First-principles data

Task: estimate the r2SCAN+rVV10 with HSE06 band edges result for Fm-3m ZrN(100) on Ia-3 La2O3(110) (remark: this method failed a lab check: a barrier's change between two metals on one substrate).
Answer: electron injection barrier 0.43 eV and hole injection barrier 4.48 eV

Q: What does r2SCAN+rVV10 with HSE06 band edges give for P63/mmc TaS2(0001) on Fm-3m CeO2(111) (remark: this method failed a lab check: a barrier's change between two metals on one substrate)?
A: The electron injection barrier is 2.25 eV and the hole injection barrier is 1.23 eV.

Q: What does r2SCAN with HSE06 band edges give for Si(111) with a Hf3Si2 overlayer, with interfacial P (remark: this method failed its lab check)?
A: The electron injection barrier is 0.31 eV and the hole injection barrier is 0.81 eV.

Task: estimate the r2SCAN+rVV10 with HSE06 band edges result for the LaMg2(110)/AlSb(110) interface (remark: this method failed a lab check: a barrier's change between two metals on one substrate).
Answer: electron injection barrier 0.88 eV and hole injection barrier 0.67 eV

Q: What does r2SCAN+rVV10 with HSE06 band edges give for ML phosphorene contacted by TiN(110) (remark: the sheet didn't stay whole; this method failed a lab check: a barrier's change between two contacts, against spectra)?
A: The electron injection barrier is 0.434 eV and the hole injection barrier is 1.083 eV.

Q: What does r2SCAN with hybrid band edges give for amorphous Al0.6Si0.4O1.7 on top of 4H-SiC (remark: a learned potential made the glass; this method failed a lab check: barrier for electrons)?
A: The conduction band offset (Al0.6Si0.4O1.7 minus 4H-SiC) is 1.52 eV.

Q: What does r2SCAN+rVV10 with HSE06 band edges give for the Pd2B(010)/SnSe(010) [Cmcm] interface (remark: this method failed a lab check: a barrier's change between two metals on one substrate)?
A: The electron injection barrier is 0.08 eV and the hole injection barrier is 0.41 eV.

Task: estimate the r2SCAN+rVV10 with HSE06 band edges result for the interface between Au(001) and Zr-terminated CaZrO3(010).
Answer: electron injection barrier 2.85 eV

Q: What does r2SCAN with HSE06 band edges give for GaAs(001) with a TaSi2 overlayer (remark: this method failed a lab check: a barrier's change between two contacts on one III–V crystal; this method failed a lab check: a barrier's change between two nitrides or other such compounds on Si or Ge)?
A: The electron injection barrier is 0.47 eV and the hole injection barrier is 0.76 eV.
Experimentally, TaSi2 on GaAs has a Schottky barrier for electrons of 0.78 eV (crystallized silicide, annealed 800 C 20 min).

Task: estimate the r2SCAN with HSE06 band edges result for AlP(001) with a Nb4N5 overlayer (remark: this method failed its lab check).
Answer: electron injection barrier 0.78 eV and hole injection barrier 1.48 eV

Task: estimate the r2SCAN+rVV10 with HSE06 band edges result for the Pt2Si(100)/SrS2(100) interface (remark: this method failed a lab check: a barrier's change between two metals on one substrate).
Answer: electron injection barrier 1.86 eV and hole injection barrier 0.52 eV

Q: What does r2SCAN+rVV10 with HSE06 band edges give for the TaAs(101)/InSb(110) interface (remark: this method failed a lab check: a barrier's change between two metals on one substrate)?
A: The electron injection barrier is -0.12 eV and the hole injection barrier is 0.21 eV.

Q: What does HSE give for NiSi(001)/Si(001) interface with Te substituted for Si (1.12×10¹⁴ per cm²) (remark: a nearly equal site gives another shift; an idealized interface; the same calculation in r2SCAN failed its lab check)?
A: The electron Schottky barrier height is 0.71 eV and the p-type Schottky barrier height is 0.44 eV.

Task: estimate the r2SCAN+rVV10 with HSE06 band edges result for the interface between CoAl(110) and β-gallia-type Al2O3(100).
Answer: electron injection barrier 2.79 eV

Q: What does r2SCAN with HSE06 band edges give for InGaAs2(001) with a PdSi overlayer (remark: this method failed a lab check: a barrier's change between two contacts on one III–V crystal; this method failed a lab check: a barrier's change between two nitrides or other such compounds on Si or Ge)?
A: The electron injection barrier is 0.02 eV and the hole injection barrier is 0.50 eV.

Q: What does r2SCAN+rVV10 with HSE06 band edges give for the ZrSiS(001)/CdP2(100) interface (remark: this method failed a lab check: a barrier's change between two metals on one substrate)?
A: The electron injection barrier is 1.68 eV and the hole injection barrier is 0.44 eV.

Task: estimate the r2SCAN with hybrid band edges result for amorphous Al2Zr2O7 on top of GaN (remark: a learned potential made the glass; this method failed a lab check: barrier for electrons).
Answer: conduction band offset (Al2Zr2O7 minus GaN) 1.884 eV

Task: estimate the r2SCAN with HSE06 band edges result for InAs(001) with a Ti3Cu4 overlayer (remark: this method failed its lab check).
Answer: electron injection barrier -0.43 eV and hole injection barrier 0.68 eV

Task: estimate the r2SCAN with HSE06 band edges result for 6H-SiC(000-1) with a ScCu2Ga overlayer (remark: this method failed its lab check).
Answer: electron injection barrier 0.89 eV and hole injection barrier 2.02 eV

Task: estimate the r2SCAN with hybrid band edges result for amorphous La0.6Lu0.4O1.5 on top of ML MoS2 (remark: a learned potential made the glass; this method failed its lab check).
Answer: conduction band offset (La0.6Lu0.4O1.5 minus MoS2) 3.672 eV and valence band offset (barrier for holes from MoS2 into La0.6Lu0.4O1.5) -0.515 eV

Q: What does r2SCAN with HSE06 band edges give for Tm on InP(001) (remark: this method failed a lab check: a barrier's change between two contacts on one III–V crystal; this method failed a lab check: a barrier's change between two nitrides or other such compounds on Si or Ge; 4f levels left out)?
A: The electron injection barrier is -0.25 eV and the hole injection barrier is 1.59 eV.

Q: What does r2SCAN+rVV10 with HSE06 band edges give for the interface between Zn(0001) and CeO2(111)?
A: The electron injection barrier is 0.84 eV.

Task: estimate the r2SCAN+rVV10 with HSE06 band edges result for Cu(111) on BaF2(111) (fluorite structure).
Answer: electron injection barrier 3.77 eV

Q: What does r2SCAN with HSE06 band edges give for AlGaN2(000-1) with an IrGe overlayer (remark: this method failed its lab check)?
A: The electron injection barrier is 2.11 eV and the hole injection barrier is 2.08 eV.